Calculated properties

Calculations on a (010)-oriented YScN2 surface in C2/m, monoclinic (5.0 Å film) with HSE03 yield a theoretical minimum vertical band gap of 0.460 eV.